A Zn atom (bonded to 4 O; 1.85 Å from the defect) at an O vacancy (charge 0; the missing O was bonded to 1 In, 1 Ga and 1 Zn; nearest metals Ga at 1.6 Å, In at 1.8 Å, Zn at 1.9 Å, Zn at 3.1 Å and Zn at 3.1 Å) in low-density amorphous InGaZnO4 (5.53 g/cm³) was studied in HSE06 on r2SCAN geometries (remark: such values missed their lab check; a learned potential made the glass; includes a lasting rearrangement of the glass), where its C_Q (e²qQ/h) of ⁶⁷Zn equals -11.6 MHz.